DFT results

crystal, symmetry, theory, remark, ω_max(Γ) [cm-1]
In2Ga2NAs3, Pm, PBEsol, without LO-TO splitting, 484